Q: What does r2SCAN give for MnFe5Al4 (Pmm2, no. 25)?
A: The Mn 3d contribution to N(E_F) in states per eV per Mn atom is 0.54, the Fe 3d contribution to N(E_F) in states per eV per Fe atom is 0.58 and the Al 3p contribution to N(E_F) in states per eV per Al atom is 0.19.

Q: What does r2SCAN give for La2MgIr5B2 (P4/mbm, no. 127)?
A: The La 5d contribution to N(E_F) in states per eV per La atom is 0.20, the La 4f contribution to N(E_F) in states per eV per La atom is 0.035, the Ir 5d contribution to N(E_F) in states per eV per Ir atom is 0.31 and the B 2p contribution to N(E_F) in states per eV per B atom is 0.17.

Task: estimate the r2SCAN result for Mg14FeBi (P-6m2).
Answer: Fe 3d contribution to N(E_F) in states per eV per Fe atom 1.25, Bi 6s contribution to N(E_F) in states per eV per Bi atom 0.011 and Bi 6p contribution to N(E_F) in states per eV per Bi atom 0.41

Q: What does r2SCAN give for Fe6RhSi (P4/mmm, no. 123)?
A: The Fe 3d contribution to N(E_F) in states per eV per Fe atom is 0.73, the Rh 4d contribution to N(E_F) in states per eV per Rh atom is 0.25 and the Si 3p contribution to N(E_F) in states per eV per Si atom is 0.26.

Q: What does r2SCAN+rVV10 give for La6BiAs2Te3 (C2/m, no. 12)?
A: The Te 5s contribution to N(E_F) in states per eV per Te atom is 0.002 and the Te 5p contribution to N(E_F) in states per eV per Te atom is 0.063.

Q: What does r2SCAN give for BaNi2Al (Pmmn, no. 59)?
A: The Ba 5d contribution to N(E_F) in states per eV per Ba atom is 0.29, the Ni 3d contribution to N(E_F) in states per eV per Ni atom is 0.37 and the Al 3p contribution to N(E_F) in states per eV per Al atom is 0.46.

Q: What does r2SCAN give for BaZn2AlSi (I4mm, no. 107)?
A: The Ba 5d contribution to N(E_F) in states per eV per Ba atom is 0.38, the Zn 3d contribution to N(E_F) in states per eV per Zn atom is 0.013, the Al 3p contribution to N(E_F) in states per eV per Al atom is 0.52 and the Si 3p contribution to N(E_F) in states per eV per Si atom is 0.36.

Task: estimate the r2SCAN+rVV10 result for Ba3Cu2Sb4 (C2/m, no. 12).
Answer: Ba 5d contribution to N(E_F) in states per eV per Ba atom 0.009, Cu 3d contribution to N(E_F) in states per eV per Cu atom 0.003, Sb 5s contribution to N(E_F) in states per eV per Sb atom 0.001 and Sb 5p contribution to N(E_F) in states per eV per Sb atom 0.010